Calculated properties

N2H4 adsorbate on Ru(0001) with a preadsorbed Me-amd density of 3.1 nm⁻², 1.59 nm² cell, Me-amd: N,N'-dimethylacetamidinate / rev-vdW-DF2 (remark: this method missed its lab check on clean surfaces) / E_ads (negative if bound): -0.69 eV
HCl adsorbed on Si-terminated NiSi2(111) precovered with 15.6 Ni per nm², 1.15 nm² cell / r²SCAN+rVV10//rev-vdW-DF2 (remark: the same calculation in rev-vdW-DF2 missed its lab check on clean surfaces) / E_ads (negative if bound): -0.51 eV
Si2Cl6 adsorbed on I-precovered (5.2 nm⁻²) Si-terminated Mo3Si(110), 1.35 nm² cell / r²SCAN+rVV10//rev-vdW-DF2 (remark: the same calculation in rev-vdW-DF2 missed its lab check on clean surfaces) / E_ads (negative if bound): -0.66 eV
Cl2 adsorbed on hydroxylated wurtzite ZnO(0001) with 5.6 bridging OH per nm², coverage 0.92 per nm², intact / RPBE-D3//r²SCAN+rVV10 (remark: not checked against measurements; partly dissociated, with a bond stretched by over 18%; the slab has an unscreened polarization field; at best metastable, as a reacted form is lower in r2SCAN+rVV10; a bond of the surface opens) / adsorption energy E_ads (negative = exothermic): -0.96 eV
BH3(ads) on Rh(100) / r²SCAN+rVV10//rev-vdW-DF2 (remark: the same calculation in rev-vdW-DF2 missed its lab check) / E_ads (negative if bound): -3.27 eV
Si2Cl6 adsorbed on the Br-precovered Si-terminated C54-TiSi2(111) surface (8.8 Br/nm²), 1.36 nm² cell / optB88-vdW//rev-vdW-DF2 (remark: the same calculation in rev-vdW-DF2 missed its lab check on clean surfaces; the surface itself rearranges; the layer rearranges into a lower form than its reference; the search may have missed a lower arrangement of the layer; may include a further rebuilding of the surface; the layer is metastable) / E_ads (negative if bound): -0.54 eV / adsorption energy penalty vs. the clean surface (positive = weaker binding): 0.11 eV
N2 on Mo(110) with 2.7 preadsorbed CH2CHCH2 per nm², 1.12 nm² cell / optB88-vdW//rev-vdW-DF2 (remark: the same calculation in rev-vdW-DF2 missed its lab check on clean surfaces) / E_ads (negative if bound): -1.59 eV / adsorption energy penalty vs. the clean surface (positive = weaker binding): -0.09 eV
Ni(acac)2 adsorbed on Al-terminated Ni2Al3(10-11), acac: acetylacetonate / RPBE//rev-vdW-DF2 (remark: the same calculation in rev-vdW-DF2 missed its lab check) / E_ads (negative if bound): -3.05 eV / formation energy ΔE_f with respect to solid nickel and gaseous CH4, H2O and H2: 9.80 eV
MoO2Cl2 adsorbed on Br-terminated Si(100)-(2×1) with one Br per dimer atom, coverage 0.85 per nm², intact / rev-vdW-DF2//r²SCAN+rVV10 (remark: not checked against measurements; at best metastable, as a reacted form is lower in r2SCAN+rVV10) / adsorption energy E_ads (negative = exothermic): -0.28 eV
TiCpCl3 adsorbed on Al-terminated γ-TiAl(110) precovered with 3.7 CH3CH(CH2)CH3 per nm², 1.37 nm² cell / rev-vdW-DF2 (remark: this method missed its lab check on clean surfaces; the surface itself rearranges; may include a further rebuilding of the surface) / E_ads (negative if bound): -0.52 eV
Ti(OiPr)4 adsorbed on bare MgO(100), coverage 0.57 per nm², intact / HSE06-D3//r²SCAN+rVV10 (remark: not checked against measurements) / adsorption energy E_ads (negative = exothermic): -3.03 eV
MeOH adsorbed on β-Si3N4(0001) with 6.0 Cl and 6.0 NH per nm², coverage 0.67 per nm², intact / RPBE-D3//r²SCAN+rVV10 (remark: not checked against measurements) / adsorption energy E_ads (negative = exothermic): -0.22 eV
I* on EtCp-precovered Ir(111) (1.9 EtCp/nm²), 1.61 nm² cell / r²SCAN+rVV10//rev-vdW-DF2 (remark: the same calculation in rev-vdW-DF2 missed its lab check on clean surfaces) / E_ads (negative if bound): -3.08 eV
EtSH adsorbed on bare GaP(110), coverage 0.80 per nm², intact / RPBE-D3//r²SCAN+rVV10 (remark: the same calculation in r2SCAN+rVV10 missed its lab check) / adsorption energy E_ads (negative = exothermic): -0.97 eV
SiH2Cl2 on the Si-terminated PtSi(011) surface (axes b < a < c) with a precoverage of 17.7 Pt per nm², 1.58 nm² cell / r²SCAN+rVV10//rev-vdW-DF2 (remark: the same calculation in rev-vdW-DF2 missed its lab check on clean surfaces; an adsorbed state may be short-lived; it may split as it lands) / E_ads (negative if bound): -0.83 eV
SiBr3CH3 surface species on a Mo5Si3(110) slab with silicon termination / r²SCAN+rVV10//rev-vdW-DF2 (remark: the same calculation in rev-vdW-DF2 missed its lab check; an adsorbed state has a lower form, perhaps behind a barrier) / E_ads (negative if bound): -0.52 eV / formation energy relative to CH4(g), SiH4(g), HBr(g) and H2(g): -2.87 eV